Calculations on substitutional cobalt on the lithium site in LiNbO3-type LiTaO3 with r²SCAN with HSE06 band edges (remark: a further charge may be stable; the carriers may be the host's own; a charge may not be stable; this method missed its lab check) yield a highest stable charge of 5 e.

Calculations on substitutional sodium on the silicon site in HfSiO4 (No. 141) with DD-RSH-CAM yield a highest stable charge of 3 e and a lowest stable charge of -3 e.

With HSE06, we obtain for substitutional rhenium on the magnesium site in MgZn7Se8 (No. 216) (ordered phase of the alloy) (remark: a charge may not be stable) a highest stable charge of 3 e.

Calculations on substitutional niobium on the lead site in B1 PbSe with r²SCAN+rVV10 with HSE06 band edges (remark: a further charge may be stable; this method missed its lab check) yield a highest stable charge of 3 e and a lowest stable charge of 1 e.

Calculations on substitutional iridium on the aluminum site in GaAl3P4 (No. 215) (ordered phase of the alloy) with HSE06 yield a highest stable charge of 2 e.

Calculations on substitutional phosphorus on the oxygen site in HfZrO4 (No. 2) (ordered alloy, Wyckoff position 2i with 1 Hf, 2 Zr and 1 O neighbors at an average distance of 2.20 Å) with DD-RSH-CAM (remark: this method missed its lab check) yield a highest stable charge of 7 e.

Calculations on substitutional indium on the zinc site in MgZn3Se4 (No. 215) (ordered phase of the alloy) with HSE06 (remark: a further charge may be stable; this method missed its lab check) yield a highest stable charge of 1 e and a lowest stable charge of 0.00 e.

Calculations on interstitial boron in Al8SbAs7 (No. 216) (ordered phase of the alloy) with r²SCAN with HSE06 band edges (remark: a lower state may be missing; a further charge may be stable) yield a highest stable charge of 1 e and a lowest stable charge of -1 e.

Calculations on substitutional strontium on the zirconium site in antiferroelectric PbZrO3 with HSE06 (remark: a further charge may be stable) yield a highest stable charge of 0.00 e and a lowest stable charge of -2 e.

With HSE06, we obtain for substitutional copper on the bismuth site in Aurivillius-phase SrBi2Ta2O9 (No. 36) (remark: a charge may not be stable; a further charge may be stable; this method missed its lab check) a highest stable charge of 4 e and a lowest stable charge of -2 e.

Calculations on substitutional gold on the aluminum site in luzonite Ga3AlAs4 (No. 215) (ordered phase of the alloy) with HSE06 (remark: a lower state may be missing) yield a highest stable charge of 0.00 e.

Calculations on substitutional scandium on the zinc site in cubic ZnTe with DD-RSH-CAM (remark: this method missed its lab check) yield a highest stable charge of 1 e and a lowest stable charge of -1 e.

With HSE06, we obtain for substitutional cerium on the silicon site in ZrSiO4 (No. 141) (remark: the carriers may be the host's own; a charge may not be stable; not checked against measurements) a highest stable charge of 2 e.

With HSE06, we obtain for substitutional palladium on the gallium site in Ga3AlP4 (No. 215) (ordered phase of the alloy) a highest stable charge of 1 e.

Calculations on interstitial lithium in wurtzite InN (No. 186) with r²SCAN with HSE06 band edges (remark: a lower state may be missing; this method missed its lab check) yield a highest stable charge of 1 e and a lowest stable charge of 0.00 e.

With r²SCAN+rVV10 with HSE06 band edges, we obtain for interstitial copper in BiSbTe3 (No. 10) (ordered phase of the alloy) (remark: a lower state may be missing; this method missed its lab check) a highest stable charge of 1 e and a lowest stable charge of 0.00 e.

With r²SCAN+rVV10 with HSE06 band edges, we obtain for substitutional silicon on the arsenic site in Al2SbAs (No. 115) (ordered phase of the alloy) (remark: this method missed its lab check) a highest stable charge of 0.00 e and a lowest stable charge of -1 e.

With DD-RSH-CAM, we obtain for B on Se's site in cristobalite-like GeSe2 (I-42d) (remark: a further charge may be stable) a highest stable charge of 0.00 e and a lowest stable charge of -3 e.

Calculations on interstitial palladium in rhombohedral Bi2Se3 (No. 166) with HSE06 (remark: a lower state may be missing; a further charge may be stable; a charge may not be stable; this method missed its lab check) yield a highest stable charge of 3 e.

With HSE06, we obtain for interstitial oxygen in alpha-MoTe2 (remark: a lower state may be missing; a charge may not be stable; a further charge may be stable; this method missed its lab check) a highest stable charge of 0.00 e and a lowest stable charge of -1 e.

Calculations on Ca on Mo's site in free-standing monolayer 2H-MoS2 with dielectric-dependent range-separated hybrid r²SCAN yield a highest stable charge of 1 e and a lowest stable charge of -2 e.

Calculations on substitutional rhodium on the cadmium site in greenockite (CdS) with HSE06 (remark: a charge may not be stable) yield a highest stable charge of 2 e.

With r²SCAN with HSE06 band edges, we obtain for interstitial Li in FeSi-type RuSi (P213) (remark: a lower state may be missing; a further charge may be stable; this method missed its lab check) a highest stable charge of 1 e and a lowest stable charge of 0.00 e.

With DD-RSH-CAM, we obtain for interstitial titanium in Si2CN4 (No. 41) (remark: a lower state may be missing; a further charge may be stable; this method missed its lab check) a highest stable charge of 3 e.